DFT results

Crystal  Space group  Case  Theory  Result
Hf2TiMoC4  C2/m  -1.5% uniaxial strain along [010], other dimensions held  r²SCAN  density of states N(E) averaged over approximately EF ± 0.2 eV 0.330 states/eV per atom; strain energy per atom 4.523 meV atom⁻¹; uniaxial stress (tension positive) -8.572 GPa
trigonal CdMnTe2  P-3m1, trigonal  uniaxial strain ε = -3% along [0001]  LDA (VWN)  density of states N(E) averaged over approximately EF ± 0.2 eV 0.765 states/eV per atom; average band velocity magnitude at EF 3.423 10⁵ m/s; spin polarization P close to the Fermi level -10.97 %; highest spin magnetic moment among all atomic sites 3.773 μB